KMnAlO4 (P2/m) was studied in r2SCAN+U, where its maximum magnetic moment on an individual atom equals 2.66 Bohr magnetons, its μ_0M_s equals 0.00 T and its FM stabilisation energy against the most favourable competing order equals -3 meV per magnetic atom.
MnPt₆In (#225) was studied in r²SCAN, where its maximum magnetic moment on an individual atom equals 4.19 Bohr magnetons, its μ_0M_s equals 0.00 T, its absolute spin polarisation at the Fermi level equals 0.0 % and its FM stabilisation energy against the most favourable competing order equals -61 meV per magnetic atom.
Within r²SCAN, VMn₄B₂P (#140) is found to have a maximum magnetic moment on an individual atom of 2.45 Bohr magnetons, a μ_0M_s of 1.17 T and an absolute spin polarisation at the Fermi level of 35 %.
Gd2MnO6 (I-42m) was studied in GGA-PBE, where its maximum magnetic moment on an individual atom equals 6.80 Bohr magnetons, its μ_0M_s equals 0.00 T, its absolute spin polarisation at the Fermi level equals 0.0 % and its FM stabilisation energy against the most favourable competing order equals -12 meV per magnetic atom.